Calculated properties

Formula	Case	Functional	Remark	Result
reaction Al(CH3CH(CH2)CH3)3Cl* + NiCl* → Al(CH3CH(CH2)CH3)2Cl* + Ni(CH3CH(CH2)CH3)Cl* on Al-terminated NiAl(100)	-	r²SCAN+rVV10//rev-vdW-DF2	the same calculation in rev-vdW-DF2 missed its lab check	barrier height from the separately adsorbed reactants 0.66 eV
monoclinic zirconia	Mg_Zr-Cl_O, charge -2, spin 1/2, on the O site with 3 Zr at a mean 2.09 Å, about C1 symmetry, nucleus: Mg with 5 O at 1.97 to 2.25 Å and 1 Cl at 2.35 Å, part of the defect, 4.63 Å from the atom with the most spin	DD-PBE0 on HSE06 geometries	the isotropic part lacks core polarization	isotropic hyperfine constant a(²⁵Mg) 0.03 MHz; ²⁵Mg axial hyperfine parameter b (A∥ = a + 2b) -0.03 MHz